First-principles data

Within HSE06, the (11-20) rhombohedral Ba$_{4}$SSe$_{3}$ surface (R-3m) (film 9.2 angstroms in thickness) is found to have a valence band maximum below the vacuum level of 4.46 eV.
Within HSE06, the (100) monoclinic OsSbTe surface (P2$_{1}$/c) (film 12.1 angstroms in thickness) is found to have a valence band maximum below the vacuum level of 5.04 eV.
Within HISS+SOC, a sheet of GaAlSe3 (Cmc21) (1 layer) is found to have a valence band maximum below the vacuum level of 6.95 eV.
the (100) tetragonal Cs$_{2}$TeCl$_{4}$Br$_{2}$ surface (I4/mmm) (film 15.1 angstroms in thickness) was studied in LDA, where its valence band maximum below the vacuum level equals 6.48 eV.
Within r2SCAN+D3(BJ)-ATM, a sheet of monoclinic Pd$_{2}$GeO$_{6}$ (C2/m) (3 ML) is found to have a valence band maximum below the vacuum level of 8.21 eV.
A (110) film of BeSnSb$_{2}$ (≈11-Å-thick layer, indices in the ordered crystal's lattice basis) was studied in HSE06, where its valence band maximum below the vacuum level equals 4.83 eV.
A (010) film of Sr$_{2}$Zn$_{3}$O$_{5}$ (≈8-Å-thick layer, indices in the ordered crystal's lattice basis) was studied in r2SCAN, where its valence band maximum below the vacuum level equals 4.52 eV.
the (11-20) rhombohedral KScSe$_{2}$ surface (R-3m) (film 9.9 angstroms in thickness) was studied in LDA, where its valence band maximum below the vacuum level equals 4.57 eV.